Simulation summary

PBEsol ΔSCF on r2SCAN+rVV10 geometries predicts that an Al atom (bonded to H and 2 C, and to O of the surface) of intact adsorbed AlHMe2 on hydroxylated (0001) surface of α-Al2O3 with a bridging OH density of 15.3 nm⁻² (coverage 0.73 per nm²) (remark: not checked against measurements) has a core-level Al 2p3/2 binding-energy shift (relative to Al bonded to H and 2 C in gaseous AlHMe2) of -2.77 eV.